At the DFT-r2SCAN level, NiPdRhS4 (space group Imma) shows a reflectance at a wavelength of 450 nm of 47 %, a reflectance at a wavelength of 550 nm of 44 %, a reflectance at a wavelength of 633 nm of 46 % and a reflectance at a wavelength of 650 nm of 46 %. At the DFT-r2SCAN level, Mg<sub>3</sub>Pd<sub>12</sub>Al (space group P4/mmm) shows a reflectance at a wavelength of 450 nm of 60 %, a reflectance at a wavelength of 550 nm of 60 %, a reflectance at a wavelength of 633 nm of 59 % and a reflectance at a wavelength of 650 nm of 59 %.